InGaZnO4 in the amorphous state, Zn atom (bonded to 5 O; 2.47 Å from the defect) at interstitial H (charge -1; as a hydroxyl; nearest metals Zn at 2.5 Å, Zn at 2.5 Å, Ga at 2.7 Å, In at 2.9 Å and Ga at 3.0 Å) / HSE06 on r²SCAN geometries (remark: such values missed their lab check; a learned potential made the glass; it may ionize in a larger cell; metals trap two of the electrons, and in HSE06 such forms are almost never as stable as charge +1) / quadrupole coupling C_Q of ⁶⁷Zn: -31.3 MHz